V2TiSrO8 [C2/m] was studied in HSE06, where its calculated lowest direct bandgap equals 3.903 eV and its relative energy vs. the P-3m1 polymorph equals -9.41 meV/atom.

CoCrMn14 [P4/mmm] (at 4 gigapascals) was studied in r²SCAN, where its density of states N(E) averaged over approximately E_F ± 0.4 eV equals 1.309 states/eV per atom.

Within PBEsol, PdSn6Se2 [P-62m] is found to have a heat of formation of -0.16 eV atom⁻¹.

Within r²SCAN, Ni3S [C2/m] (at 15 gigapascals) is found to have a d_max from Ni to its first coordination shell of 2.543 Å and a volumetric change of -7.451 %.